Computed values

## gaseous trifluoromethane (CHF3), F atom (bonded to C; one of 3 alike), free molecule
all-electron r²SCAN ΔSCF on r²SCAN+rVV10 geometries results
chemical shift ΔEb of the fluorine 1s binding energy relative to fluorine bonded to hydrogen in HF vapour: 0.25 eV

## reaction Ta(Cp)* → Ta(cyclo[CCHCHCHCH])* + H* on Si-terminated TaSi2(10-12) precovered with 11.8 Si per nm², surface cell area 1.53 nm²
RPBE//rev-vdW-DF2 results
remark: this method puts whole depositions too far uphill
ΔE_rxn (species adsorbed separately): 0.40 eV